orthorhombic Pt₂PdSi [Cmcm, orthorhombic] | r2SCAN | net spin moment 0.0 μB per atom
monoclinic GaSi₃₁O₆₄ [C2, monoclinic] | r2SCAN | ρ_calc 2.35 g/cc | decomposition energy ΔEd (compound minus competing phases) 32 meV atom⁻¹ | cohesive energy (E_coh) 6.38 eV per atom
rhombohedral CaNi₃ [R3̄m, rhombohedral] | r2SCAN | B0 116 GPa
monoclinic La₂ICl₅ [Pm, monoclinic] | HSE06 | calculated electronic band gap 4.7 eV
orthorhombic K₂NaAlP₂ [Ibam, orthorhombic] | HSE06 | calculated electronic band gap 2.3 eV
C54 TiSi2 [Fddd] | linear response in r2SCAN | r2SCAN electron-phonon coupling strength 0.30
SrUO4 [R-3m] | HSE06 (remark: or more) | HSE06 electron effective mass along the heaviest direction 50 m0
monoclinic Mn₈FeNi₉Al₁₈ [C2/m, monoclinic] | r2SCAN | modulus of rigidity 78 GPa | Young's modulus E 192 GPa
cubic SrPtGa [P2₁3, cubic], Hᵢ center | r2SCAN | total magnetic moment of the cell with one extra H atom relative to the pristine cell 0.00 μB
orthorhombic LiTiO(AsO₄) [Pnma, orthorhombic] | HSE06 | calculated minimum direct band gap 5.36 eV
tetragonal Gd₂Pd₂Cd [P4/mbm, tetragonal] | r2SCAN | net spin moment 0.0 μB per atom
hexagonal GdInO₃, ion: O, by: vacancy, charge: 0, directions: 1 | r2SCAN (on a learned potential's structures, which DFT didn't relax again where its forces were small, with any size correction from that potential's own relaxations) | O vacancy migration energy (neutral supercell, easiest path) 1.94 eV
Sc2TiPt3 [P4/mmm] | r2SCAN+rVV10 | B0 161 GPa
Ca2TaN3 [C2/c] | r2SCAN | modulus of rigidity 45 GPa | Young's modulus E 114 GPa
inverse trirutile Cr₂WO₆ (110) surface [P4₂/mnm, tetragonal] | HSE06, as a correction to r2SCAN+U+rVV10 | ionization potential from the HSE06 hybrid functional 7.96 eV | hybrid-functional (HSE06) electron affinity at the most stable facet 5.15 eV
tetragonal Y₂GeO₂ (103) surface [I4/mmm, tetragonal] | r2SCAN (remark: perhaps lowered by a distortion) | surface energy γ 0.6 J m⁻²